Calculated properties

KCuO2 (potassium copper oxide) [C2/m], (20-1) slab / r2SCAN+U (remark: may be polar) / surface formation energy: 1.2 J/m2
MnNb3S6 [P6322] / r2SCAN, for the best-conducting or the mean polarisation / lowest plasmon resonance energy (max-conductivity or avg. polarization): 0.71 eV